DFT results

compound	space group	functional	effective mass of holes in the b direction [m0]	mh* at 4° from [101] [m0]	mh* at 8° from [10−1] [m0]
Ag2MgMnO4 (silver magnesium manganese oxide)	No. 10	r2SCAN+U	0.55	1.8	3.6